Computed values

Pd5Se (C2/m), (100) surface, 3.8 Å film; HSE06; vacuum work function 4.8 eV
RuAsSe (P21/c), (010) surface, 9.1 Å film; PBEsol; vacuum work function 4.7 eV
TaMoN2 (P-3m1), (11-20) surface, 8.6 Å film; mBEEF; vacuum work function 3.6 eV
(100) SrAuP surface (I4₁md), 6.4 Å thin film; rev-vdW-DF2 (remark: doubtful); vacuum work function 3.6 eV
NbTe₅ (Cmcm), 2D form, 1L nanosheet; HSE06+D3(BJ) (remark: doubtful); vacuum work function 4.2 eV
Nb₂In₅, thin film exposing the (100) face, ca. 10 Å thick, outermost indium exchanged for gallium; PBEsol; vacuum work function 4.2 eV
(001) β-LiSn surface (I4₁/amd), 4.3 Å thin film; optPBE-vdW; vacuum work function 4.1 eV
(110) ZrNbMn₂ surface (P4/mmm), 8.7 Å thin film; LDA; vacuum work function 4.0 eV
ZrNbCAs (P-3m1), (11-20) surface, 5.0 Å film; BEEF-vdW; vacuum work function 4.2 eV
(11-20) ordered InTe₀.₅Se₀.₅ surface (R-3m), 6.4 Å thin film; HSE06; vacuum work function 4.6 eV
MgSc2O (R3m), (11-20) surface, 9.6 Å film; v2-sregTM; vacuum work function 3.3 eV
RuRh4Al5 (P4/mmm), (110) surface, 4.2 Å film; HSE06; vacuum work function 4.8 eV
Y₃Au₂Zn, thin film exposing the (110) face, ca. 13 Å thick, outermost gold exchanged for copper; r2SCAN; vacuum work function 3.4 eV
Ta₄Au, thin film exposing the (001) face, parent-cubic {110} orientation, thickness of about 11 Å, with replacement of the outermost tantalum by niobium; PBEsol; vacuum work function 4.6 eV
(100) Ni₃Al surface (Pmmn), 8.1 Å thin film; LDA; vacuum work function 5.1 eV
LaFe₂Si, thin film exposing the (11-20) face, ca. 8 Å thick, in the ordered crystal's own setting, outermost Fe sites occupied by Mn; HSE12s (remark: doubtful); vacuum work function 3.7 eV